DFT (PBEsol) run on LuMgNi4 (space group F-43m) finished: cell volume per atom = 13.4 Å3/atom
HSE06 hybrid DFT run on Ra2BiNbO6 (space group Cm, monoclinic) finished: E_form = -2.42 eV per atom
r2SCAN+rVV10 run on Rb2NaAu3As2 (space group R-3m, rhombohedral) finished: net spin moment = 0.00 μB/atom
r2SCAN meta-GGA run on BaAu(CN)3 (space group P2_1/m, monoclinic) finished: mass density = 4.60 g/cm³, energy relative to competing phases = 226 meV/atom, E_coh per atom = 5.58 eV per atom
the learned potential PET-OMat (on structures that it relaxed and DFT didn't) run on LiBiCuO4 (space group Imma, orthorhombic), ion: Li, by: vacancy finished: Li vacancy migration barrier from a machine-learned potential = 0.34 eV, activation energy for lithium migration in all three dimensions by the vacancy mechanism, from a machine-learned interatomic potential = 0.50 eV
r2SCAN+U run on LiFe2NbO6 (space group Fdd2, orthorhombic) finished: E_form = -2.19 eV per atom
DFT (PBE) run on K3Au3P2 (space group R-3m, rhombohedral) finished: cell volume per atom = 28.1 Å3/atom
r2SCAN+U run on FeClF2 (space group I41/amd) finished: E_form = -2.08 eV per atom
r2SCAN+rVV10 run on NaIn5Se8 (space group F-43m, cubic) finished: B0 = 54 GPa
r2SCAN meta-GGA run on CaScNi3Si4 (space group Amm2, orthorhombic) finished: mass density = 4.61 g/cm³, energy relative to competing phases = 20 meV/atom, E_coh per atom = 5.00 eV per atom, density of states at the Fermi energy = 0.42 per eV per atom
r2SCAN+U run on Rb2MnCl2F4 (space group I4/mmm, tetragonal) finished: E_form = -2.49 eV per atom
r2SCAN+U run on Sr2MnPoO6 (space group Fm-3m, cubic) finished: E_form = -2.24 eV per atom